| compound | space group | system | theory | remark | E_vac − E_CBM [eV] |
|---|---|---|---|---|---|
| (110)-oriented orthorhombic ordered Hg0.5Cd0.5Te surface | No. 31 | HgCdTe2-terminated, with HgCdTe2 beneath, from the bulk band edges | r2SCAN+rVV10 | - | 4.9 |
| BiB2O4F | P32 | (0001) surface, ending in F over O, from the bulk band edges | HSE06 | - | 1.9 |
| (01-12)-oriented ternary skutterudite Rh2Ge3Se3 surface | No. 148 | Se-terminated, with 2 Ge beneath, from the bulk band edges | HSE06 | - | 3.9 |
| (101)-oriented tetragonal Fe3YBa2O8 surface | No. 123 | O-terminated, with BaFe beneath, from the bulk band edges | r2SCAN+U | - | 2.4 |
| (110)-oriented tetragonal ZnCdGe2P4 surface | No. 82 | CdGeP2-terminated, with P beneath, from the bulk band edges | r2SCAN | - | 4.0 |
| (010)-oriented triclinic YSc3B4O12 surface | No. 2 | terminated by 2 O, with YScB2O2 beneath, from the bulk band edges | HSE06 | - | 1.8 |
| (100)-oriented orthorhombic calcium thiosilicate surface | No. 62 | Ca-terminated, with 2 S beneath, from the bulk band edges | r2SCAN | - | 3.1 |
| (101)-oriented tetragonal praseodymium oxytelluride surface | No. 139 | Pr-terminated, with O beneath, from the bulk band edges | HSE06 | 4f levels left out | 0.8 |